With HSE06 + Boltzmann transport with a constant mean free path, we obtain for hexagonal ZrRhSn in P-62m (r2SCAN structure) (remark: the same calculation in r2SCAN missed its lab check; so anisotropic that a polycrystal's value can lie far from the mean; numerically unsure, as it hardly conducts in one direction) an ordinary R_H (B ∥ a, B → 0, 295 K) of 16.8 ×10⁻¹⁰ m³/C, an ordinary part of the weak-field Hall coefficient at 295 K for H//c (R_H < 0 if electron-like) of 45.4 ×10⁻¹⁰ m³/C and an orientationally averaged weak-field ordinary Hall coefficient at 295 K of 26.3 ×10⁻¹⁰ m³/C.

Calculations on Al-site K (KAl) in w-AlN (in its lowest form at each charge) with HSE (remark: not checked against measurements) yield a V_rel (q = -1, E_F = VBM) of 16.0 Å3, a V_rel (q = -1, E_F = CBM) of 9.1 Å3, a biaxial strain coefficient of the formation energy ((001) plane, tensile strain positive) in charge state -1, Fermi energy at the valence-band maximum of -447 meV/%, a rate of change of the formation energy with uniaxial-stress tensile strain along [100], q = -1, Fermi energy at the valence band edge, lowest value over orientations of -164 meV/% and an upper limit over orientations of the formation energy vs. tensile strain slope, uniaxial stress along [100], charge -1, Fermi energy at the valence band edge of -148 meV/%.

Calculations on a Zn atom (neighbours O at 1.95, 2.04 and 2.05 Å; H at 1.61 Å; nearest metal Zn at 2.75 Å; 1.61 Å from the defect) at an O vacancy holding two H (charge 0; as two H on metals; the missing O was bonded to 3 Zn; nearest metals Zn at 1.6 Å, Zn at 2.1 Å, Zn at 2.3 Å, Zn at 3.1 Å and In at 3.7 Å) in a-InGaZnO4 model prepared by cooling at 270 K/ps with HSE06 on r2SCAN geometries (remark: such values missed their lab check; a learned potential made the glass; the sign means little, as η is near 1) yield a QCC C_Q for Zn-67 of 14.0 MHz and an asymmetry η_Q of the quadrupole coupling tensor of 0.97.

Calculations on WCl5 adsorbed on a full inhibitor layer of acetic acid (bound by AcOH + NH2* → C2H3O2* + NH3; 4.3 per nm²) on amorphous Si3N4 film surface with NH2 and NH site densities of 4.3 and 4.3 nm⁻², respectively (1.16 nm² cell, gas at 10 Pa) with transition-state theory on HSE06-D3(BJ)//r2SCAN+rVV10 (remark: not checked against measurements; one patch of a glass that a learned potential made; the slab has a lower form; with estimated vibrations) yield a log10 of the equilibrium fractional coverage by the intact molecule at 400 °C, ignoring reactions of -6.3.